Crystal; Functional; Remark; Result
La₂O₂Se(0001) [P3̄m1]/RbSmO₂(0001) [R3̄m] interface; r2SCAN+rVV10; -; "W_sep 0.19 J m-2; shortest nearest-neighbor distance across the interface 3.09 Å; interface dipole (ID) 0.45 eV"
interface between YH₂ and Si(001); r2SCAN with HSE06 band edges; this method failed its lab check; "n-type SBH 0.03 eV; p-type SBH 1.09 eV"
TaIr₃(100) [Pm3̄m]/TaRuSb(100) [F4̄3m] interface; r2SCAN+rVV10; -; "shortest nearest-neighbor distance across the interface 2.53 Å; interface dipole (ID) 0.93 eV"
Lu₂O₃(110) [Ia3̄]/NiSi₂(110) [Fm3̄m] interface; r2SCAN+rVV10; "an idealized interface; this method failed its lab check"; "inverse areal capacitance of the interface with ions free to relax 1.4 m²/F; ΔEOT in the static (relaxed-ion) limit 0.5 Å"